## C14H20O6 (P-1)
r2SCAN+rVV10 results
shortest H–O distance: 1.00 Å
shortest C–H distance: 1.09 Å
shortest C–O distance: 1.24 Å
nearest-neighbour C–C distance: 1.36 Å

## Ca8ZnCo3Si8O28 (P-4)
r2SCAN+U results
shortest Si–O distance: 1.60 Å
shortest Zn–O distance: 1.93 Å
shortest Co–O distance: 1.95 Å
shortest Ca–O distance: 2.39 Å

## Tl-2212 (Tl2Ba2CaCu2O8)
r2SCAN+U results
shortest Cu–O distance: 1.96 Å
shortest Tl–O distance: 2.07 Å
shortest Ca–O distance: 2.50 Å
shortest Ba–O distance: 2.73 Å

## In2SnSe (I-42d)
r2SCAN+rVV10 results
shortest In–Se distance: 2.76 Å
shortest In–Sn distance: 2.78 Å

## Ni5Cu (P4/mmm)
r2SCAN results
nearest-neighbour Ni–Ni distance: 2.44 Å
nearest-neighbour Cu–Cu distance: 2.47 Å

## Sr2Ge2S5 (P2_1/c)
r2SCAN results
shortest Ge–S distance: 2.18 Å
shortest Sr–S distance: 2.97 Å

## Sc3RuIn (Fmmm)
r2SCAN results
shortest Sc–Ru distance: 2.66 Å
nearest-neighbour In–In distance: 2.69 Å

## CeSb (P4/mmm)
r2SCAN+rVV10 results
shortest Ce–Sb distance: 3.36 Å

## Rb2Ag(CO3)2 (C2/m)
r2SCAN results
shortest C–O distance: 1.25 Å
shortest Ag–O distance: 2.15 Å
shortest Rb–O distance: 2.83 Å

## C14H10N4S2 (P2_1/c)
r2SCAN+rVV10 results
shortest C–H distance: 1.08 Å
shortest C–N distance: 1.31 Å
nearest-neighbour C–C distance: 1.37 Å
shortest C–S distance: 1.73 Å

## LiYb2IrO6 (P2_1/c)
r2SCAN results
shortest Ir–O distance: 1.94 Å
shortest Li–O distance: 2.05 Å
shortest Yb–O distance: 2.22 Å

## TiVRh (Cmmm)
r2SCAN results
shortest Ti–Rh distance: 2.61 Å
nearest-neighbour V–V distance: 2.61 Å

## KMo(BO3)2 (R-3)
r2SCAN+U results
shortest B–O distance: 1.37 Å
shortest Mo–O distance: 1.95 Å
shortest K–O distance: 2.84 Å

## Ta3Rh2Ir (P4/mmm)
r2SCAN results
shortest Ta–Rh distance: 2.78 Å
shortest Ta–Ir distance: 2.79 Å

## CsLi2TaSe4 (Ama2)
r2SCAN+rVV10 results
shortest Ta–Se distance: 2.37 Å
shortest Li–Se distance: 2.57 Å
shortest Cs–Se distance: 3.74 Å

## Hf5GaSn3 (P63/mcm)
r2SCAN results
shortest Hf–Ga distance: 2.71 Å
nearest-neighbour Hf–Hf distance: 2.90 Å
shortest Hf–Sn distance: 2.96 Å